Simulation summary

According to r²SCAN+SOC, Sr4Mg5La in P4/mmm (remark: doubtful: it includes the strain energy of another functional's geometry) has a ΔEf of -0.1 eV atom⁻¹.

At the r²SCAN+D3(BJ) level, HfPt3S8 in C2/m shows a ΔEf of -0.8 eV atom⁻¹.

According to HSE06+D3(BJ), Cu2MoCl6 in R-3 (remark: doubtful: it includes the strain energy of another functional's geometry) has a ΔEf of -0.8 eV atom⁻¹.

At the PBEsol level, Ag3Cu4 in I4/mmm shows a ΔEf of 0.0 eV atom⁻¹.